r2SCAN+rVV10//rev-vdW-DF2 run on the reaction Ir(EtCp)(cod)* → Ir(cyclo[C(CHCH3)CHCHCHCH])(cod)* + H* on Ir(111) precovered with 3.7 CO per nm², 1.61 nm² cell, cod: 1,5-cyclooctadiene (remark: the same calculation in rev-vdW-DF2 missed its lab check on clean surfaces' barriers; it binds differently on the clean surface) finished: transition-state energy relative to that on the clean surface, both referenced to the gas phase = 0.01 eV
rev-vdW-DF2 run on NH3* → NH2* + H* on EtCp-precovered Mo(110) (2.3 EtCp/nm²), slab area 1.75 × 10⁻¹⁴ cm² per cell (remark: this method missed its lab check on clean surfaces' barriers; the clean surface's cell may differ in width) finished: transition-state energy relative to that on the clean surface, both referenced to the gas phase = 0.38 eV
rev-vdW-DF2 run on the reaction CH3OH* → CH3* + OH* on Rh(211) precovered with 1.7 (MeCp) per nm², 1.78 nm² cell (remark: this method missed its lab check on clean surfaces' barriers; the layer has a lower arrangement that the search missed; a lower path, on which other bonds change too, may exist; the clean surface's cell may differ in width) finished: transition-state energy relative to that on the clean surface, both referenced to the gas phase = 0.22 eV